Q: What does WC give for monoclinic NaN<sub>3</sub>?
A: The energy difference ΔE with respect to the R-3m phase is 0.07 meV/atom.

Q: What does PBEsol give for TlInS<sub>2</sub> [I4/mcm, #140]?
A: The energy difference ΔE with respect to the R-3m phase is 28.35 meV/atom.